Co-Pd-Ni compound Co3Pd2Ni3 (P3m1) by LDA → DOS near E_F (about ±0.4 eV) 1.252 states/eV per atom, spin polarisation in the vicinity of the Fermi level -64.76 %, highest spin moment of any atom 1.776 μB
CaMgY2Au4 (R-3m) by WC → DOS near E_F (about ±0.4 eV) 0.560 states/eV per atom
Nb5Se4 (I4/m) by MS-B86bl → DOS near E_F (about ±0.4 eV) 0.527 states/eV per atom
ordered Mg0.25Zn0.75Rh (R-3m), neutral zinc vacancy (VZn) (site 2 of 2), supercell of 32 atoms by optB88-vdW → DOS near E_F (about ±0.4 eV) 0.916 states/eV per atom
Hf-W-Fe compound HfW2Fe9 (R-3m) by r2SCAN → DOS near E_F (about ±0.4 eV) 0.666 states/eV per atom, spin polarisation in the vicinity of the Fermi level 7.59 %, highest spin moment of any atom 2.577 μB
NpOSe (P4/nmm), neutral Se vacancy, 24-atom cell by PBEsol+SOC (remark: doubtful) → DOS near E_F (about ±0.4 eV) 1.578 states/eV per atom
CrRh4Ga3 (R-3m), neutral Rh vacancy (14-fold site), 32-atom cell by PBEsol → DOS near E_F (about ±0.4 eV) 0.602 states/eV per atom, spin polarisation in the vicinity of the Fermi level 48.85 %, total magnetic moment per cell 12.28 μB, highest spin moment of any atom 3.002 μB
HfTiSi (hafnium titanium silicide) (P31m), vanadium atom occupying a titanium lattice site, 1/9 substitution by r2SCAN → DOS near E_F (about ±0.4 eV) 0.529 states/eV per atom
WMo4Si3 (tungsten molybdenum silicide) (I4/mcm) by HSE06 → DOS near E_F (about ±0.4 eV) 0.484 states/eV per atom
Sn5Ge7 (tin germanide) (P3) by PBEsol → DOS near E_F (about ±0.4 eV) 0.128 states/eV per atom
Ti4NiAl7 (Immm) by PBEsol → DOS near E_F (about ±0.4 eV) 0.563 states/eV per atom
Hf5MoSi4 (P4/m) by mBEEF → DOS near E_F (about ±0.4 eV) 0.439 states/eV per atom
Hf6N5 (C2/m), neutral Hf interstitial, 33-atom cell by PBEsol → DOS near E_F (about ±0.4 eV) 0.364 states/eV per atom
Mg14InSn (P4/mmm), neutral Mg vacancy (site 1 of 5), 32-atom cell by HSE06 (remark: doubtful) → DOS near E_F (about ±0.4 eV) 0.335 states/eV per atom
Cu3BiO4 (Pm-3n), neutral H interstitial, 32-atom cell by PBEsol → DOS near E_F (about ±0.4 eV) 0.378 states/eV per atom
T2-Ta5B2Si (I4/mcm), neutral silicon-on-boron antisite (SiB), supercell of 32 atoms by PBEsol → DOS near E_F (about ±0.4 eV) 0.315 states/eV per atom
Hf-Cu-Zn compound Hf2CuZn6 (P-3m1) by r2SCAN → DOS near E_F (about ±0.4 eV) 0.571 states/eV per atom
Y2Mo2O7 (Fd-3m) by BEEF-vdW → DOS near E_F (about ±0.4 eV) 0.273 states/eV per atom, spin polarisation in the vicinity of the Fermi level 97.86 %, highest spin moment of any atom 1.738 μB
Mn-Pt-Ni compound MnPt5Ni6 (Cmmm) by PBEsol → DOS near E_F (about ±0.4 eV) 1.486 states/eV per atom, spin polarisation in the vicinity of the Fermi level -12.13 %, Voigt–Reuss–Hill shear modulus 91.01 GPa, isotropic Young's modulus in the Voigt–Reuss–Hill (VRH) scheme 238.2 GPa, highest spin moment of any atom 3.284 μB, ν_VRH 0.309
SrScAs (I4/mmm), Ba substituting for Sr, 1 in 10 by vdW-DF3-opt2 → DOS near E_F (about ±0.4 eV) 1.093 states/eV per atom
PtAgBi2 (P-3m1), Mg substituting for Bi, 1 in 18 by HSE06 → DOS near E_F (about ±0.4 eV) 0.296 states/eV per atom
Nb4ZnSi (P4/mcc) by HSE06 → DOS near E_F (about ±0.4 eV) 0.539 states/eV per atom
Ti-Fe-Al compound TiFe2Al (P4/mmm), neutral iron vacancy (VFe), supercell of 32 atoms by PBEsol → DOS near E_F (about ±0.4 eV) 0.960 states/eV per atom, spin polarisation in the vicinity of the Fermi level -30.39 %, total magnetic moment per cell 4.293 μB, highest spin moment of any atom 1.079 μB
La2YSb2 (lanthanum yttrium antimonide) (P4/mbm) by HSE06 → DOS near E_F (about ±0.4 eV) 0.665 states/eV per atom
ordered Si2.5Sn1.5C (Cm), neutral tin-on-silicon antisite (SnSi) (next to 3 Si and 1 Sn), supercell of 30 atoms by HSE12 → DOS near E_F (about ±0.4 eV) 0.122 states/eV per atom
Nb-Mn-Ru compound NbMn8Ru3 (P3m1), neutral ruthenium-on-manganese antisite (RuMn) (site 2 of 4), supercell of 36 atoms by r2SCAN → DOS near E_F (about ±0.4 eV) 1.063 states/eV per atom
Cr3Si-type Nb3Pt, yttrium atom occupying a platinum lattice site (YPt), 1/8 substitution by r2SCAN → DOS near E_F (about ±0.4 eV) 0.993 states/eV per atom
Ti4TaV3Si8 (titanium tantalum vanadium silicide) (Pmm2), neutral titanium vacancy (Vac_Ti) (site 3 of 4), supercell of 32 atoms by HSE06 → DOS near E_F (about ±0.4 eV) 0.430 states/eV per atom
Sc-Cu-Sn compound ScCu4Sn (F-43m) by PBEsol → DOS near E_F (about ±0.4 eV) 0.577 states/eV per atom
BaNb6ZnO9 (barium niobium zinc oxide) (I212121), widely separated impurity pair by HSE06 → DOS near E_F (about ±0.4 eV) 0.253 states/eV per atom
La3Bi2S (lanthanum bismuth sulfide) (P-3m1), carbon atom occupying a sulfur lattice site (CS), 1/4 substitution by r2SCAN → DOS near E_F (about ±0.4 eV) 0.286 states/eV per atom
Ti-Zn-Ga compound Ti6ZnGa (P4/mmm), neutral zinc-on-titanium antisite (ZnTi) (next to 4 Ga and 8 Ti), supercell of 32 atoms by PBEsol → DOS near E_F (about ±0.4 eV) 1.114 states/eV per atom